Computed values

RPBE predicts that C substitution for Si at the (101) TB in MnP-type NiSi (Γ = 1/1.01 atoms/nm²) (remark: not checked against measurements; the solute relaxes over 1 Å off that site) has a solute binding energy at the most stable site relative to a substitutional site in bulk NiSi, negative if bound of -0.42 eV.